We ran transition-state theory on r2SCAN+rVV10 on the reaction HfCl4 → HfCl3* + Cl* at a full inhibitor layer of butanethiol (bound by BuSH → C4H9* + S* + ½ H2; 2.7 per nm²) on bare W(110) (1.48 nm² cell, gas at 10 Pa) (remark: not checked against measurements; from a constrained structure, not a true saddle; the inhibitors move aside, over an unknown barrier; the top may be a constrained point on the way into the layer; with estimated vibrations) and found that its activation energy for reaction out of the adsorbed state from the Arrhenius equation at 250 °C is 0.26 eV, its log10 of the pre-exponential factor for the reaction from the adsorbed state in s⁻¹ at 250 °C is 11.8, its log10 k_fwd (k_fwd in s⁻¹, adsorbed reactant) at 250 °C is 9.2, its log10 of the rate constant of the reverse reaction in s⁻¹ at 250 °C is 8.7 and its log10 of the forward rate per site in s⁻¹ at 250 °C, ignoring the reverse reaction is 1.5.
When the reaction O-H* + MoO2Cl2 → O-MoO2Cl* + HCl at a full inhibitor layer of trimethoxy(propyl)silane (bound by Si(nPr)(OMe)3 + H* → SiC5H13O2* + CH4O; 0.7 per nm²) on methylated a-SiO2 representing SiOCH, with surface densities of 2.8 nm⁻² for Si-CH3 and 1.4 nm⁻² for OH (supercell area 1.45 nm², p_gas = 10 Pa) is calculated with transition-state theory on r2SCAN+rVV10 (remark: not checked against measurements; one patch of a glass that a learned potential made; the slab may have a lower form; with estimated vibrations), the activation energy for reaction out of the adsorbed state from the Arrhenius equation at 400 °C is 1.18 eV, the log10 of the pre-exponential factor for the reaction from the adsorbed state in s⁻¹ at 400 °C is 13.2, the log10 k_fwd (k_fwd in s⁻¹, adsorbed reactant) at 400 °C is 4.4, the log10 of the rate constant of the reverse reaction in s⁻¹ at 400 °C is 8.3 and the log10 of the reactive sticking coefficient at 400 °C is -9.7.
When the reaction [C2F3O2]* + Mo(CO)6 → [C2F3O2]Mo(CO)5* + CO at a full inhibitor layer of CF3COOH (bound by CF3COOH + OH* → C2O2F3* + H2O; 3.6 per nm²), less one molecule per cell, on amorphous Al2O3 surface with an OH density of 7.2 nm⁻² (supercell area 1.11 nm², p_gas = 10 Pa) is calculated with transition-state theory on rev-vdW-DF2//r2SCAN+rVV10 (remark: not checked against measurements; one patch of a glass that a learned potential made; the slab has a lower form; with estimated vibrations), the activation energy for reaction out of the adsorbed state from the Arrhenius equation at 250 °C is 1.57 eV, the log10 k_fwd (k_fwd in s⁻¹, adsorbed reactant) at 250 °C is -2.1, the log10 of the rate constant of the reverse reaction in s⁻¹ at 250 °C is 10.6 and the log10 of the reactive sticking coefficient at 250 °C is -11.8.
When the reaction HfCp(NMe2)3 → C11H22HfN3* + H* (by C-H scission; HfCp(NMe2)3 = (cyclopentadienyl)tris(dimethylamido)hafnium) at a full inhibitor layer of C6H6 (bound by C6H6 → C6H6*; 2.5 per nm²) on bare Ru(0001) (1.57 nm² cell, gas at 10 Pa) is calculated with transition-state theory on rev-vdW-DF2//r2SCAN+rVV10 (remark: not checked against measurements; the inhibitors move aside, over an unknown barrier; with estimated vibrations), the activation energy for reaction out of the adsorbed state from the Arrhenius equation at 250 °C is 1.54 eV, the log10 k_fwd (k_fwd in s⁻¹, adsorbed reactant) at 250 °C is -6.5 and the log10 of the reactive sticking coefficient at 250 °C is -20.0.
We ran transition-state theory on rev-vdW-DF2//r2SCAN+rVV10 on the reaction RuO4 → RuO3* + O* at a full inhibitor layer of diethyl sulfide (bound by Et2S → C4H9S* + ½ H2; 2.7 per nm²) on bare copper(111) (supercell area 1.48 nm², p_gas = 10 Pa) (remark: not checked against measurements; from a constrained structure, not a true saddle; the inhibitors move aside, over an unknown barrier; with estimated vibrations) and found that its activation energy for reaction out of the adsorbed state from the Arrhenius equation at 250 °C is 0.73 eV, its log10 k_fwd (k_fwd in s⁻¹, adsorbed reactant) at 250 °C is 6.2, its log10 of the rate constant of the reverse reaction in s⁻¹ at 250 °C is 11.5 and its log10 of the forward rate per site in s⁻¹ at 250 °C, ignoring the reverse reaction is 4.2.
When the reaction [C4H10O3Si]H* + HfCp(NMe2)3 → [C4H10O3Si]Hf(C5H5)(NMe2)2* + HNMe2 (HfCp(NMe2)3 = (cyclopentadienyl)tris(dimethylamido)hafnium) at a full inhibitor layer of butyltrihydroxysilane (bound by Si(nBu)(OH)3 + OH* → SiC4H11O3* + H2O; 4.2 per nm²) on amorphous HfO2 surface with an OH density of 6.7 nm⁻² (supercell area 1.19 nm², p_gas = 10 Pa) is calculated with transition-state theory on r2SCAN+rVV10 (remark: not checked against measurements; from a constrained structure, not a true saddle; one patch of a glass that a learned potential made; the reference layer relaxed to a lower form; with estimated vibrations), the activation energy for reaction out of the adsorbed state from the Arrhenius equation at 250 °C is 0.48 eV, the log10 of the pre-exponential factor for the reaction from the adsorbed state in s⁻¹ at 250 °C is 8.1, the log10 k_fwd (k_fwd in s⁻¹, adsorbed reactant) at 250 °C is 3.4 and the log10 of the reactive sticking coefficient at 250 °C is -9.1.
We ran transition-state theory on r2SCAN+rVV10 on the reaction MoCl5 → MoCl5* (between the inhibitors) at a full inhibitor layer of acetylacetone (enol) (bound by Hacac → C5H7O2* + ½ H2; 2.7 per nm²) on bare cobalt(0001) (supercell area 1.47 nm², p_gas = 10 Pa) (remark: not checked against measurements; each molecule is taken to wait as the bound ion; from a constrained structure, not a true saddle; the adsorbed precursor is ionized, so this holds only at about one per cell; the inhibitors move aside, over an unknown barrier; the top may be a constrained point on the way into the layer; with estimated vibrations) and found that its activation energy for reaction out of the adsorbed state from the Arrhenius equation at 400 °C is 1.69 eV, its log10 of the pre-exponential factor for the reaction from the adsorbed state in s⁻¹ at 400 °C is 12.5, its log10 k_fwd (k_fwd in s⁻¹, adsorbed reactant) at 400 °C is -0.1 and its log10 of the forward rate per site in s⁻¹ at 400 °C, ignoring the reverse reaction is -0.1.
When the reaction NH2* + BuSH → SBu* + NH3 (BuSH = butanethiol) on Si(100)-(2×1), with one NH2 and one H on each dimer, and every NH2 on the same side of the row (1.18 nm² cell, gas at 10 Pa) is calculated with transition-state theory on rev-vdW-DF2//r2SCAN+rVV10 (remark: this method missed its lab check on sticking probabilities), the activation energy for reaction out of the adsorbed state from the Arrhenius equation at 250 °C is 0.49 eV, the log10 k_fwd (k_fwd in s⁻¹, adsorbed reactant) at 250 °C is 5.5, the log10 of the rate constant of the reverse reaction in s⁻¹ at 250 °C is 5.0 and the log10 of the reactive sticking coefficient at 250 °C is -7.0.
When the reaction [C6H6N]* + Ru(PhEt)(Et-chd) → [C6H6N]Ru(PhEt)* + Et-chd (Ru(PhEt)(Et-chd) = (1-ethyl-1,4-cyclohexadiene)(ethylbenzene)ruthenium) at a full inhibitor layer of aniline (bound by aniline → C6H6N* + ½ H2; 4.5 per nm²), less one molecule per cell, on bare (100) face of TiN (supercell area 1.78 nm², p_gas = 10 Pa) is calculated with transition-state theory on optB88-vdW//r2SCAN+rVV10 (remark: not checked against measurements; from a constrained structure, not a true saddle; its electronic state is in doubt; with estimated vibrations), the activation energy for reaction out of the adsorbed state from the Arrhenius equation at 250 °C is 2.41 eV and the log10 k_fwd (k_fwd in s⁻¹, adsorbed reactant) at 250 °C is -9.3.
When the reaction Ru(tmm)(CO)3 → Ru(tmm)(CO)2* + CO (Ru(tmm)(CO)3 = tricarbonyl(trimethylenemethane)ruthenium) at a full inhibitor layer of (dimethylamino)trimethylsilane (bound by SiMe3(NMe2) + H* → SiC3H9* + C2H7N; 3.4 per nm²), less one molecule per cell, on amorphous InGaZnO4 surface with an OH density of 6.9 nm⁻² (supercell area 1.16 nm², p_gas = 10 Pa) is calculated with transition-state theory on HSE06-D3(BJ)//r2SCAN+rVV10 (remark: not checked against measurements; from a constrained structure, not a true saddle; one patch of a glass that a learned potential made; the slab has a lower form; with estimated vibrations), the activation energy for reaction out of the adsorbed state from the Arrhenius equation at 250 °C is 2.47 eV, the log10 k_fwd (k_fwd in s⁻¹, adsorbed reactant) at 250 °C is -10.7, the log10 of the rate constant of the reverse reaction in s⁻¹ at 250 °C is 9.9 and the log10 of the reactive sticking coefficient at 250 °C is -23.5.
We ran transition-state theory on rev-vdW-DF2//r2SCAN+rVV10 on the reaction O-H* + Zr(NMe2)4 → O-Zr(NMe2)3* + HNMe2 (Zr(NMe2)4 = tetrakis(dimethylamido)zirconium) on hydroxylated m-ZrO2(-111) surface (4.5 bridging OH/nm²) (supercell area 1.33 nm², p_gas = 10 Pa) (remark: this method missed its lab check on sticking probabilities; a lower path may exist; includes a rearrangement of the surface) and found that its activation energy for reaction out of the adsorbed state from the Arrhenius equation at 250 °C is 0.37 eV and its log10 k_fwd (k_fwd in s⁻¹, adsorbed reactant) at 250 °C is 9.8.
We ran transition-state theory on optB88-vdW//r2SCAN+rVV10 on the reaction N-H* + Ru(EtCp)2 → N-Ru(EtCp)* + EtCpH (Ru(EtCp)2 = bis(ethylcyclopentadienyl)ruthenium) at a full inhibitor layer of acetylacetone (enol) (bound by Hacac + NH2* → C5H7O2* + NH3; 3.4 per nm²), less one molecule per cell, on a-Si3N4 slab terminated by NH2 (4.3 nm⁻²) and NH (4.3 nm⁻²) (supercell area 1.16 nm², p_gas = 10 Pa) (remark: not checked against measurements; its edge-sharing tetrahedra may be unusually reactive; one patch of a glass that a learned potential made; the slab has a lower form; with estimated vibrations) and found that its activation energy for reaction out of the adsorbed state from the Arrhenius equation at 250 °C is 3.14 eV, its log10 k_fwd (k_fwd in s⁻¹, adsorbed reactant) at 250 °C is -17.3, its log10 of the rate constant of the reverse reaction in s⁻¹ at 250 °C is 7.1, its Arrhenius activation energy of the gaseous product's desorption step, 250 °C is 0.66 eV, its common logarithm of k_des in s⁻¹ for the volatile product at 250 °C is 12.1 and its log10 of the reactive sticking coefficient at 250 °C is -26.1.